Computed values

We ran GGA-PBEsol on the (100) facet of SrZnO₂ in Pnma, no. 62 (8.7 Å thick layer) (remark: doubtful: the cells may differ in a second way, such as a distortion that only some of them made, so their differences needn't come from the stated change) and found that its E_vac − E_CBM is 3.86 eV.

When a two-dimensional structure of CeH₂P₂O₆ is calculated with GGA-PBEsol, the E_vac − E_CBM is 5.17 eV.

When the (010) surface of CsHgFCl2 in P21/m (4.5 Å film) is calculated with MS-B86bl (remark: doubtful: the cells may differ in a second way, such as a distortion that only some of them made, so their differences needn't come from the stated change), the E_vac − E_CBM is 2.52 eV.

When the (101̄1) facet of Mn₂ZnO₆ in P3̄1m, no. 162 (11.9 Å thick layer) is calculated with HSE (remark: doubtful), the E_vac − E_CBM is 7.35 eV.

When the (100) surface of AcHO2 in P21/m (17.3 Å film) is calculated with r²SCAN, the E_vac − E_CBM is 1.15 eV.

We ran sX-LDA on a (100) film of Cs3Rb2I5 (about 8 Å thick ({211} on the underlying cubic axes), with Na for the outermost Cs) and found that its E_vac − E_CBM is 2.26 eV.

We ran GGA-PBEsol on the neutral V_Cl defect in a sheet of AlOCl (simulation box of 24 atoms) (remark: doubtful) and found that its E_vac − E_CBM is 4.53 eV.

We ran SOGGA on the (100) facet of Li₂SrGeS₄ in I4̄2m, no. 121 (13.0 Å thick layer) and found that its E_vac − E_CBM is 4.07 eV.

When the (010) surface of CaAuBiSe3 in P21/m (6.0 Å film) is calculated with HSEsol, the E_vac − E_CBM is 3.03 eV.

When the (100) surface of MgZnO2 in Pmma (19.1 Å film) is calculated with GGA-PBEsol, the E_vac − E_CBM is 2.82 eV.

When the (001) facet of SrSeO₄ in I4₁/a, no. 88 (12.1 Å thick layer) is calculated with optB86b-vdW, the E_vac − E_CBM is 3.53 eV.

We ran LDA on a two-dimensional structure of NbSe₂Br₂ in C2/m, no. 12 (2 ML) and found that its E_vac − E_CBM is 4.38 eV.

When a sheet of HfSn2Se6 in R-3 (1 layer) is calculated with HSE06+D3, the E_vac − E_CBM is 5.55 eV.

We ran HSEsol on the (001) surface of GdNbO4 in I41/a (11.0 Å film) and found that its E_vac − E_CBM is 3.03 eV.

When the (100) facet of MgSbSe₂Br in C2/m, no. 12 (13.0 Å thick layer) is calculated with HISS+SOC, the E_vac − E_CBM is 4.22 eV.

When a two-dimensional structure of Pt₂STe₃ is calculated with vdW-DF3-opt1, the E_vac − E_CBM is 4.49 eV.